Calculated properties

When Be2MgZn2O5 (Cm, no. 8) is calculated with PBEsol, the ΔHf is -2.18 eV/atom. When a NaAgCo2O4(010) slab (C2/m, no. 12) (7.2 Å thick) is calculated with r2SCAN, the E_vac − E_VBM is 3.88 eV. When N substituting for O (site 4 of 5) in AlPb2NbO6 (Pmm2) (16.7% N) is calculated with LDA (remark: doubtful), the M_tot per cell is 0.265 μ_B and the largest local spin magnetic moment μ_spin is 0.141 μ_B. When SrPtIn2 (Cmcm, no. 63) is calculated with PET-OMat-S (machine-learned potential), the V/N is 25.2 Å^3/atom.